Computed values

PBEsol run on hcp Zn, at 8 GPa (remark: doubtful) finished: average Fermi velocity = 14.31 10⁵ m/s